[r2SCAN+rVV10] a bilayer of MoSiGeN4 (N-Si-N-Mo-N-Ge-N from the bottom) with its upper layer shifted 5/12 of the cell's long diagonal from AbBcBbA AbBcBbA stacking, sites lettered from the bottom, anions in capitals, AbBcBbA BcCaCcB is at 1/3 (remark: not checked against measurements): energy vs. the AbBcBbA BcCaCcB stacking = 7.38 meV per unit cell, vertical distance between the nearest atomic planes of adjacent layers = 2.964 Å, electrostatic potential jump from the vacuum below to the vacuum above = -984.8 mV
[LDA] bilayer of MoSiGeN4 (N-Si-N-Mo-N-Ge-N from the bottom) on WSi2N4 in AbBcBbA CaAbAaC stacking, atomic planes listed from the bottom, A/B/C for anions, layers strained to share one in-plane unit cell (remark: not checked against measurements): energy vs. the AbBcBbA BcCaCcB stacking = 0.10 meV per unit cell, vertical distance between the nearest atomic planes of adjacent layers = 2.992 Å, electrostatic potential jump from the vacuum below to the vacuum above = -716.4 mV, interlayer shear mode of rigid layers = 15.2 cm-1, ω_LBM (rigid layers) = 24.6 cm-1
[HSE06-D3(BJ) on r2SCAN+rVV10 geometries] parallel bilayer of WSi2N4 in AbBcBbA AbBcBbA stacking, strain: -4% biaxial, stacking order: bottom → top, anions: uppercase (remark: not checked against measurements; sensitive to the layer spacing, which this method didn't relax): energy vs. the AbBcBbA BcCaCcB stacking = 77.67 meV per unit cell